Calculated properties

1. Sr₃MoO₆ (P2₁/c): r2SCAN relative change in cell parameter a (%) for a relative volume change of 1% 0.32, percentage b-axis strain at 1% volumetric strain 0.30, per cent change in c-axis length for a unit-cell volume change of 1 per cent 0.33
2. LiAsF6·3H2O (P63mc): r²SCAN+rVV10 relative change in cell parameter a (%) for a relative volume change of 1% 0.21, per cent change in c-axis length for a unit-cell volume change of 1 per cent 0.57
3. Ag3SbSe4 (I-42m): r²SCAN+rVV10 relative change in cell parameter a (%) for a relative volume change of 1% 0.33, per cent change in c-axis length for a unit-cell volume change of 1 per cent 0.33
4. YO (R-3m): r2SCAN relative change in cell parameter a (%) for a relative volume change of 1% 0.41, per cent change in c-axis length for a unit-cell volume change of 1 per cent 0.18
5. AgGeF₅ (C2/c): r2SCAN relative change in cell parameter a (%) for a relative volume change of 1% 0.22, percentage b-axis strain at 1% volumetric strain 0.75, per cent change in c-axis length for a unit-cell volume change of 1 per cent 0.10
6. BaCd2Ge2 (I4/mmm): r2SCAN relative change in cell parameter a (%) for a relative volume change of 1% 0.32, per cent change in c-axis length for a unit-cell volume change of 1 per cent 0.36
7. tin(II) monofluorophosphate (SnPO₃F) (P2₁/c): r²SCAN+rVV10 relative change in cell parameter a (%) for a relative volume change of 1% 0.14, percentage b-axis strain at 1% volumetric strain 0.39, per cent change in c-axis length for a unit-cell volume change of 1 per cent 0.51
8. GaAl3N4 (Pmn21): r2SCAN relative change in cell parameter a (%) for a relative volume change of 1% 0.33, percentage b-axis strain at 1% volumetric strain 0.32, per cent change in c-axis length for a unit-cell volume change of 1 per cent 0.35